rhombohedral InCdScO4 (R3m, #160), (11-20) surface plane, film thickness 6.8 Å / GGA-PBE (remark: doubtful: it includes the strain energy of another functional's geometry) / surface energy: 1.0 J/m²